Simulation summary

Crystal; Symmetry; Case; Theory; Remark; Result
Al2TaTi; P2/m; -; r2SCAN meta-GGA; doubtful: it includes the strain energy of another functional's geometry; ΔE_f -0.1 eV atom⁻¹
Nowotny–Juza ZnLiAs; -; -; DFT (PBEsol); -; average volume per atom 17 Å3/atom
MnCo2Sn; Fm-3m; -; SevenNet-l3i5 (machine-learned potential); -; min. optical phonon freq. at Γ (imag. as negative) 117.0 cm-1
CrB4; Immm; +1.6% uniaxial strain along [100], other dimensions held; MACE-MPA-0 (machine-learned potential); -; min. optical phonon freq. at Γ (imag. as negative) 360.0 cm-1
KCaI2Br; Cmcm; -; DFT-LDA; doubtful: it includes the strain energy of another functional's geometry; E_mix (ref. KCaBr3 and KCaI3, both Cmcm) -4.926 meV per atom
Nb2LuLaO8; I-4; on the lattice of LaScNb2O8; r2SCAN meta-GGA; -; calculated bandgap energy 4.4 eV
Zn3Cd3S2Se4; Cm; -; DFT (PBEsol); doubtful; static relative permittivity 10
Ga5Al3Sb8; P3m1; -; DFT (PBEsol); -; ΔE_f -0.1 eV atom⁻¹